Simulation summary

At the HSE06 level, PdPt2Ni2Ru (I-4m2) shows a calculated band gap of 0.00 eV.

According to WC, 2H-molybdenum(IV) sulfide (at 2 GPa) has a calculated band gap of 0.72 eV.

At the HSE06 level, Cd6S2Se3Te (Cm) (+1.6% biaxial strain in the (001) plane, other dimensions held) shows a calculated band gap of 1.21 eV.

At the HSE12s level, PbMgNaCs (Ama2) shows a calculated band gap of 0.00 eV.